Crystal  Method  Remark  Activation energy for adatom hopping along the easiest direction [eV]
a single Au adatom on two layers of pseudomorphic Au on Ru(0001)  r2SCAN+rVV10  not checked against measurements; the adatom is metastable, as it's lower once it enters or rearranges the surface; the added element's arrangement is assumed  0.086
isolated Mo adatom on Cu(111) whose top layer contains Pb at a fraction of 1/4  r2SCAN+rVV10 in VASP  not checked against measurements; the adatom is metastable, as it's lower once it enters or rearranges the surface; functionals disagree on its spin; the added element's arrangement is assumed  0.496